* CHCHCHCHC* → CHCCHCHC* + H* on Ru(10-11): rev-vdW-DF2 (remark: not checked against measurements) reaction energy for separately adsorbed reactants and products -0.10 eV
* reaction MoCp(CO)2(NO)* + H* → Mo(CO)2(NO)* + CpH* on Mo(110): RPBE//rev-vdW-DF2 (remark: this method puts whole depositions too far uphill) reaction energy for separately adsorbed reactants and products 1.12 eV
* amorphous SiO2 surface with an OH density of 4.1 nm⁻², reaction O-H* + Hf(OiPr)4 → O-Hf(OiPr)3* + iPrOH (Hf(OiPr)4 = tetraisopropoxohafnium) at a full inhibitor layer of (dimethylamino)trimethylsilane (bound by SiMe3(NMe2) + H* → SiC3H9* + C2H7N; 2.8 per nm²), less one molecule per cell,, 1.45 nm² cell: rev-vdW-DF2//r2SCAN+rVV10 (remark: not checked against measurements; one patch of a glass that a learned potential made; the slab has a lower form) ΔE_r for forming the adsorbed products from the non-interacting reactants -1.17 eV, reaction energy from the separated reactants to the separated products -0.24 eV
* the reaction CCHCHCC(C)O* → CCHCHC* + CCO* on Ir(111): r2SCAN+rVV10//rev-vdW-DF2 (remark: not checked against measurements) reaction energy for separately adsorbed reactants and products -0.70 eV